Computed values

## Hf6AlInP2 [Amm2, #38]
r²SCAN results
mean distance from In to its 8 nearest neighbours: 3.056 Å